Simulation summary

At the PBEsol ΔSCF on r²SCAN+rVV10 geometries level, a C atom (bonded to 3 H and Al; C-Al 1.96 Å) of intact adsorbed AlMe3 on low-cristobalite SiO₂ (101) facet terminated by single silanols at 4.9/nm² (0.61 nm⁻² coverage) (remark: not checked against measurements) shows a ΔBE(C 1s) vs. C bonded to 3 H and Al in AlMe3(g) of -1.05 eV.